Task: estimate the r²SCAN+rVV10 result for rhombohedral BiLa₂N in R-3m, #166.
Answer: shear modulus G 16 GPa and Young's modulus 45 GPa

Q: What does DFT-r2SCAN give for Be4ZrN4 in Cmcm?
A: The shear modulus G is 120 GPa and the Young's modulus is 300 GPa.

Task: estimate the DFT-r2SCAN result for K2TlIn3O6 in C2/m.
Answer: shear modulus G 51 GPa and Young's modulus 131 GPa

Q: What does DFT-r2SCAN give for tetragonal GaBe₂LiSe₄ in I-4, #82?
A: The shear modulus G is 36 GPa and the Young's modulus is 90 GPa.